Calculations on ThNI (No. 129) with DFT-HSE06 yield a calculated direct band gap of 3.72 eV. With DFT-HSE06, we obtain for YBiO2Cl2 (P4mm) a calculated direct band gap of 4.05 eV. Calculations on HgInGaS4 (I-4) with DFT-HSE06 yield a calculated direct band gap of 2.39 eV. With DFT-HSE06, we obtain for AcSBr (F-43m) a calculated direct band gap of 4.23 eV. Calculations on NaYO2 (R-3m) with DFT-HSE06 yield a calculated direct band gap of 6.06 eV. Calculations on CuGeI3 (No. 6) with r²SCAN+rVV10 yield a calculated direct band gap of 0.76 eV. Calculations on Lu2CdSe4 (No. 227) with r²SCAN+rVV10 yield a calculated direct band gap of 1.05 eV. Calculations on beta-VO(PO4) with DFT-HSE06 yield a calculated direct band gap of 3.37 eV. With DFT-HSE06, we obtain for Sc2O2Se (No. 194) a calculated direct band gap of 2.82 eV. Calculations on TlSnF3 (No. 161) with DFT-HSE06 yield a calculated direct band gap of 4.06 eV. With DFT-HSE06, we obtain for SrTa2O6 (P-31m) a calculated direct band gap of 6.05 eV. In the lab, SrTa2O6 (orthorhombic, Pnma) shows a band gap of 4.4 eV. With DFT-HSE06, we obtain for KYF4 (P4/mmm) a calculated direct band gap of 9.21 eV.